Calculated properties

| Crystal | Case | Method | Remark | Result |
|---|---|---|---|---|
| Σ3 (111)[11̄0] symmetric tilt CSL boundary in CsCl-type RhAl with Al substituted by Cl | one solute per 0.61 nm² of boundary area | DFT (PBEsol) | not checked against measurements; the fracture surfaces are metastable | change in ideal work of separation per segregant atom, Rice-Wang thermodynamic model, segregant at its most favourable site on either fracture surface (negative if embrittling) -3.20 eV |
| GaAs(110) (initially clean) + 8.9 HF(ads) per nm² | cell area 1.35 nm² | HSE06//r²SCAN+rVV10 | r2SCAN+rVV10 missed its lab check on level shifts | E_VBM − E_vac for the upper half of the slab -6.43 eV; conduction band edge of the slab's upper half on the absolute (vacuum) scale -4.45 eV |
| wurtzite AlN with Zn on 6.25% of the cation sites and Mo on 2.08% of the cation sites | stress-free, one quasi-random Al44Zn3MoN48 cell, uniform polarization reversal through the layered hexagonal structure | HSE06 on r²SCAN+rVV10 geometries | - | calculated band-gap energy (at the transition state) 1.5 eV |
| the gas-phase reaction Ru(tmm)(CO)3 → Ru(tmm)(CO)2 + CO | tmm: trimethylenemethane | a collision-limit estimate on r²SCAN-D4//PBE0-D3(BJ) with Lindemann falloff | not checked against measurements | decadic logarithm of the maximum rate coefficient in s⁻¹ at 300 °C in 100 Pa of N₂ 0.2 |